| Crystal | Space group | Theory | Bulk modulus K [GPa] |
|---|---|---|---|
| Pt₂Pd₅La₄ | P2/m, #10 | r2SCAN meta-GGA | 97 |
| Rh₁₅Y₅B₄ | P4/mmm, #123 | r2SCAN meta-GGA | 191 |
| Ti₄Ge₃Si | P2₁/m, #11 | r2SCAN meta-GGA | 141 |
| YBS₃ | P2₁/c, #14 | r2SCAN meta-GGA | 60 |
| Ca₂VP₃O₁₁ | P2₁/c, #14 | r2SCAN+U | 87 |
| CuCoTi₆ | I4/mmm, #139 | r2SCAN meta-GGA | 128 |
| FeOF | Pnma, #62 | r2SCAN+U | 104 |
| NdZn3 | Pnma | r2SCAN meta-GGA | 70 |
| IrNbZr₂ | P4/mmm, #123 | r2SCAN meta-GGA | 162 |
| BaMg2AuSi | I4mm | r2SCAN meta-GGA | 54 |
| IrMgAsO₆ | P3̄1c, #163 | r2SCAN meta-GGA | 145 |
| KLaSiC₄N₈ | P2₁2₁2, #18 | r2SCAN meta-GGA | 45 |